First-principles data

one magnesium atom incorporated substitutionally on the silicon sublattice of tetragonal MoSi$_2$ at 4.5 Å below the Mo/Si-terminated (110) surface
functional: RPBE on rescaled rev-vdW-DF2 geometries
remark: the same calculation in rev-vdW-DF2 missed its lab check on pure metals
ΔE$_{sub}$ (Mg from Mg(s), Si to Si(s)): 1.51 eV

Ni substituting for one Ti atom 4.2 Å beneath the Si-terminated (021) surface of C49-TiSi$_2$, lattice constants in the order a < c < b
functional: r²SCAN+rVV10 on rescaled rev-vdW-DF2 geometries
remark: the same calculation in rev-vdW-DF2 missed its lab check on pure metals; the real surface would probably be partly covered by its own adatoms
substitutional formation energy referenced to ferromagnetic solid Ni and to solid Ti: 2.81 eV
seg. energy (ref. like site at depth 4.5 Å, negative favors this site): 0.10 eV

substitutional Pd at the Ti site 0.4 Å below the Si/Ti-terminated TiSi(210) surface, cell axes ordered b < c < a
functional: BEEF-vdW on rescaled rev-vdW-DF2 geometries
remark: the same calculation in rev-vdW-DF2 missed its lab check on pure metals
ΔE$_{sub}$ (Pd from Pd(s), Ti to Ti(s)): 0.27 eV
seg. energy (ref. like site at depth 5.1 Å, negative favors this site): -1.49 eV